Computed values

amorphous InGaZnO4 of low density (5.24 g/cm³), Zn atom (neighbours O at 1.96, 1.99, 2.03 and 2.05 Å; nearest metal In at 3.16 Å; 2.34 Å from the defect) at an O vacancy (charge +2; the missing O was bonded to 2 In and 2 Zn; nearest metals Zn at 2.3 Å, In at 2.5 Å, Zn at 3.1 Å, Ga at 3.3 Å and In at 3.3 Å)
functional: HSE06 on r2SCAN geometries
remark: such values missed their lab check; a learned potential made the glass
⁶⁷Zn NMR quadrupolar coupling parameter C_Q: 50.3 MHz
electric-field-gradient (EFG) asymmetry η: 0.04

non-crystalline In-Zn oxide of metal composition In:Zn = 1:3, Zn atom (bonded to 4 O; 3.85 Å from the defect) at an O vacancy holding two H (charge 0; as two H on metals; the missing O was bonded to 1 In and 3 Zn; nearest metals Zn at 1.9 Å, Zn at 2.1 Å, Zn at 2.2 Å, In at 2.3 Å and Zn at 3.0 Å)
functional: HSE06 on r2SCAN geometries
remark: such values missed their lab check; a learned potential made the glass
⁶⁷Zn NMR quadrupolar coupling parameter C_Q: 25.2 MHz